DFT results

According to MS2, CuSn$_2$ in Fm-3m (at the lattice parameters of IrSn$_2$) (remark: doubtful) has a near-Fermi-level density of states (DOS, window half-width ≈ 0.2 eV) of 0.471 states/eV per atom and an average band velocity magnitude at E$_F$ of 10.99 10⁵ m/s. At the PBEsol level, Ti2GaSb3 in P-4m2 shows a near-Fermi-level density of states (DOS, window half-width ≈ 0.2 eV) of 0.464 states/eV per atom, a G$_H$ of 75.97 GPa, a Young's modulus (Voigt–Reuss–Hill average) of 182.5 GPa, an elastic stiffness constant C$_{11}$ of 186.5 GPa, an elastic stiffness constant C$_{12}$ of 70.82 GPa and an elastic stiffness constant C$_{13}$ of 48.52 GPa. According to r2SCAN-L, Ti2GeC in R3m has a near-Fermi-level density of states (DOS, window half-width ≈ 0.2 eV) of 0.474 states/eV per atom and an average band velocity magnitude at E$_F$ of 4.279 10⁵ m/s. At the WC level, VCr$_3$ in Immm shows a near-Fermi-level density of states (DOS, window half-width ≈ 0.2 eV) of 0.535 states/eV per atom and an average band velocity magnitude at E$_F$ of 5.364 10⁵ m/s. At the LDA level, ScAgZnAl in F-43m (+3% biaxial strain in the (001) plane) (remark: doubtful: the average over energy may be far from the value at the Fermi level itself, and can even change the other way) shows a near-Fermi-level density of states (DOS, window half-width ≈ 0.2 eV) of 0.319 states/eV per atom. At the PBEsol level, CSi3 in C2/m shows a near-Fermi-level density of states (DOS, window half-width ≈ 0.2 eV) of 0.160 states/eV per atom. At the AM05 level, Ag$_2$Rh$_5$ in I4/mmm (+2% strain applied along the [001] axis) shows a near-Fermi-level density of states (DOS, window half-width ≈ 0.2 eV) of 1.183 states/eV per atom. According to LDA, MoPAs in Cmc2$_1$ (biaxially strained by -1.5% in the (001) plane) has a near-Fermi-level density of states (DOS, window half-width ≈ 0.2 eV) of 0.161 states/eV per atom, a strain energy E$_s$ of 7.844 meV per atom and an average in-plane normal stress (+ tensile, − compressive) of -5.506 GPa.